First-principles data

MgZrIrRh in F-43m, cubic | PBEsol | lowest optical phonon at the zone centre (negative if imaginary): 155.0 cm⁻¹ | electron-phonon coupling constant λ: 0.070 | electrons' mean free path at 300 K: 36.99 nm
VCu<sub>3</sub> in Fm-3m, cubic | MACE-MPA-0 (machine-learned potential) | lowest optical phonon at the zone centre (negative if imaginary): 149.2 cm⁻¹